polar Pca2₁ phase of ZrO$_{2}$ with 6.25 cat.% Nd and compensating vacancies on 1.56% of O sites, clamped to the polar phase's (001) plane at -2% biaxial strain, in its own lowest orientation, one quasi-random Zr30Nd2O63 cell / r2SCAN (remark: not checked against measurements) / energy relative to the polar o-phase (Pca2_1) film -21.8 meV per formula unit
monoclinic Hf$_{0.5}$Zr$_{0.5}$O$_{2}$ (P21/c) with uncompensated O vacancies on 1.56% of O sites, clamped to the polar phase's (001) plane at 0% biaxial strain, in its own lowest orientation, one quasi-random Hf16Zr16O63 cell / PBEsol (remark: not checked against measurements) / energy relative to the polar o-phase (Pca2_1) film -45.1 meV per formula unit
Pca2₁ ZrO$_{2}$, clamped to the polar phase's (011) plane at +2% biaxial strain, in its own lowest orientation / HSE06 on r²SCAN+rVV10 geometries (remark: not checked against measurements) / energy relative to the polar o-phase (Pca2_1) film 0.0 meV per formula unit
P42/nmc-phase Hf$_{0.5}$Zr$_{0.5}$O$_{2}$ whose cation sites are 6.25% Sr and whose O sites are 3.12% vacant, the vacancies compensating the dopant, clamped to the polar phase's (001) plane at 0% biaxial strain, in its own lowest orientation, one quasi-random Hf15Zr15Sr2O62 cell / r²SCAN+rVV10 (remark: this method missed its lab check; the tetragonal cell is distorted, and is tetragonal only on average) / energy relative to the polar o-phase (Pca2_1) film -5.5 meV per formula unit
Sc-doped antipolar orthorhombic Pbca HfO$_{2}$ with 6.25% Sc on the cation sites and 1.56% charge-compensating O vacancies on the O sites, clamped to the polar phase's (111) plane at -1% biaxial strain, in its own lowest orientation, one quasi-random Hf30Sc2O63 cell / LDA (remark: not checked against measurements) / energy relative to the polar o-phase (Pca2_1) film -18.7 meV per formula unit
Hf$_{0.5}$Zr$_{0.5}$O$_{2}$ in the antipolar Pbca structure, dual-substituted on the cation sublattice with 6.25% La and 6.25% Ta, clamped to the polar phase's (001) plane at +2% biaxial strain, in its own lowest orientation, one quasi-random Hf14Zr14La2Ta2O64 cell / r2SCAN (remark: not checked against measurements) / energy relative to the polar o-phase (Pca2_1) film -8.0 meV per formula unit
P42/nmc-phase ZrO$_{2}$ whose cation sites are 6.25% La and whose O sites are 1.56% vacant, the vacancies compensating the dopant, clamped to the polar phase's (111) plane at -1% biaxial strain, in its own lowest orientation, one quasi-random Zr30La2O63 cell / HSE06 on r²SCAN+rVV10 geometries (remark: the same calculation in r2SCAN+rVV10 missed its lab check) / energy relative to the polar o-phase (Pca2_1) film -3.2 meV per formula unit
cerium-doped HfO$_{2}$, antipolar orthorhombic phase (Pbca), dopant concentration 12.5% of cation sites, clamped to the polar phase's (111) plane at +2% biaxial strain, in its own lowest orientation, one quasi-random Hf28Ce4O64 cell / PBEsol (remark: not checked against measurements) / energy relative to the polar o-phase (Pca2_1) film 3.2 meV per formula unit
polar orthorhombic ZrO$_{2}$ (space group 29) with a cation-site Ce fraction of 12.5%, clamped to the polar phase's (001) plane at -2% biaxial strain, in its own lowest orientation, one quasi-random Zr28Ce4O64 cell / LDA (remark: not checked against measurements) / energy relative to the polar o-phase (Pca2_1) film -24.5 meV per formula unit
P42/nmc-phase Hf$_{0.5}$Zr$_{0.5}$O$_{2}$ whose cation sites are 6.25% Lu and whose O sites are 1.56% vacant, the vacancies compensating the dopant, clamped to the polar phase's (001) plane at +2% biaxial strain, in its own lowest orientation, one quasi-random Hf15Zr15Lu2O63 cell / r²SCAN+rVV10 (remark: this method missed its lab check; the tetragonal cell is distorted, and is tetragonal only on average) / energy relative to the polar o-phase (Pca2_1) film -14.4 meV per formula unit
P42/nmc-phase Hf$_{0.5}$Zr$_{0.5}$O$_{2}$ whose cation sites are 3.12% Be and whose O sites are 1.56% vacant, the vacancies compensating the dopant, clamped to the polar phase's (001) plane at +2% biaxial strain, in its own lowest orientation, one quasi-random Zr16Hf15BeO63 cell / HSE06 on r²SCAN+rVV10 geometries (remark: the same calculation in r2SCAN+rVV10 missed its lab check; the tetragonal cell is distorted, and is tetragonal only on average) / energy relative to the polar o-phase (Pca2_1) film 16.4 meV per formula unit
polar orthorhombic (Pca21) HfO2 with Gd on 6.25% of the cation sites and compensating vacancies on 1.56% of the O sites, clamped to the polar phase's (111) plane at +3% biaxial strain, in its own lowest orientation, one quasi-random Hf30Gd2O63 cell / r2SCAN (remark: not checked against measurements) / energy relative to the polar o-phase (Pca2_1) film 0.0 meV per formula unit
polar orthorhombic (Pca21) ZrO2 with Ga on 12.5% of the cation sites and compensating vacancies on 3.12% of the O sites, clamped to the polar phase's (111) plane at +2% biaxial strain, in its own lowest orientation, one quasi-random Zr28Ga4O62 cell / PBEsol (remark: not checked against measurements; the polar phase is strongly distorted; the best-oriented polar phase is strongly distorted) / energy relative to the polar o-phase (Pca2_1) film -1.4 meV per formula unit
Mg-doped antipolar orthorhombic Pbca ZrO$_{2}$ with 6.25% Mg on the cation sites and 3.12% charge-compensating O vacancies on the O sites, clamped to the polar phase's (001) plane at 0% biaxial strain, in its own lowest orientation, one quasi-random Zr30Mg2O62 cell / r²SCAN+rVV10 (remark: not checked against measurements; the polar phase is strongly distorted) / energy relative to the polar o-phase (Pca2_1) film -7.7 meV per formula unit
tetragonal (P42/nmc) HfO2 with Y on 6.25% of the cation sites and compensating vacancies on 1.56% of the O sites, clamped to the polar phase's (111) plane at +3% biaxial strain, in its own lowest orientation, one quasi-random Hf30Y2O63 cell / r2SCAN (remark: the same calculation in r2SCAN+rVV10 missed its lab check; the tetragonal cell is distorted, and is tetragonal only on average) / energy relative to the polar o-phase (Pca2_1) film -4.7 meV per formula unit
monoclinic P21/c ZrO$_{2}$ with 6.25% cation-site Ga doping and 1.56% of O sites vacant for charge compensation, clamped to the polar phase's (001) plane at +3% biaxial strain, in its own lowest orientation, one quasi-random Zr30Ga2O63 cell / r²SCAN+rVV10 (remark: not checked against measurements; the polar phase is strongly distorted) / energy relative to the polar o-phase (Pca2_1) film -84.6 meV per formula unit
N-doped monoclinic Hf$_{0.5}$Zr$_{0.5}$O$_{2}$ (P21/c) with N on 3.12% of anion sites and charge-compensating vacancies on 1.56% of O sites, clamped to the polar phase's (111) plane at 0% biaxial strain, in its own lowest orientation, one quasi-random Hf16Zr16O61N2 cell / PBEsol (remark: not checked against measurements; the monoclinic phase is strongly distorted) / energy relative to the polar o-phase (Pca2_1) film 31.8 meV per formula unit
monoclinic (P21/c) ZrO2 with La on 6.25% of the cation sites and Nb on 6.25% of the cation sites, clamped to the polar phase's (001) plane at -2% biaxial strain, in its own lowest orientation, one quasi-random Zr28La2Nb2O64 cell / r²SCAN+rVV10 (remark: not checked against measurements) / energy relative to the polar o-phase (Pca2_1) film -5.1 meV per formula unit
polar Pca2₁ phase of HfO$_{2}$ with 6.25 cat.% Ba and compensating vacancies on 3.12% of O sites, clamped to the polar phase's (001) plane at -2% biaxial strain, in its own lowest orientation, one quasi-random Hf30Ba2O62 cell / r2SCAN (remark: not checked against measurements) / energy relative to the polar o-phase (Pca2_1) film -21.6 meV per formula unit
polar Pca2₁ phase of Hf$_{0.5}$Zr$_{0.5}$O$_{2}$ with 6.25 cat.% Mg and compensating vacancies on 3.12% of O sites, clamped to the polar phase's (111) plane at 0% biaxial strain, in its own lowest orientation, one quasi-random Hf15Zr15Mg2O62 cell / HSE06 on r²SCAN+rVV10 geometries (remark: not checked against measurements) / energy relative to the polar o-phase (Pca2_1) film 0.0 meV per formula unit
antipolar orthorhombic (Pbca) Hf0.5Zr0.5O2 with Ba on 3.12% of the cation sites and compensating vacancies on 1.56% of the O sites, clamped to the polar phase's (111) plane at +2% biaxial strain, in its own lowest orientation, one quasi-random Zr16Hf15BaO63 cell / LDA (remark: not checked against measurements) / energy relative to the polar o-phase (Pca2_1) film -3.9 meV per formula unit
Be-doped antipolar orthorhombic Pbca HfO$_{2}$ with 3.12% Be on the cation sites and 1.56% charge-compensating O vacancies on the O sites, clamped to the polar phase's (001) plane at -2% biaxial strain, in its own lowest orientation, one quasi-random Hf31BeO63 cell / r²SCAN+rVV10 (remark: not checked against measurements) / energy relative to the polar o-phase (Pca2_1) film -37.4 meV per formula unit